## NaCuCoS2 (space group P3m1)
r2SCAN meta-GGA results
maximum on-site magnetic moment: 2.20 μ_B
μ_0M_s: 0.00 T
magnitude of the spin polarization at the Fermi level: 0.0 %
energy by which FM order is favored over the best competing order: -58 meV per magnetic atom